Computed values

We ran rev-vdW-DF2 on ScRhTe (scandium rhodium telluride) in F-43m, #216 and found that its calculated energy band gap is 0.45 eV. We ran DFT-HSE06 on La₁₀CuAu intermetallic in I4/mmm, #139 and found that its calculated energy band gap is 0.00 eV. When PbCdSn₂Se₄ (lead cadmium tin selenide) in Pmmm, #47 (strained +3.38% in shear between [100] and [010]) is calculated with AM05, the calculated energy band gap is 0.00 eV. We ran DFT-HSE06 on akimotoite (MgO₃Si) in R-3, #148 (under uniaxial strain of -0.75% in the [1-100] direction) and found that its calculated energy band gap is 8.20 eV. In the lab, unstrained MgO3Si (enstatite, Pbca) shows a band gap of 8.8 eV (300 K, normal-incidence specular reflectance).